AgNaTe in No. 216 / WC (remark: doubtful: it includes the strain energy of another functional's geometry) / formation energy: -0.42 eV per atom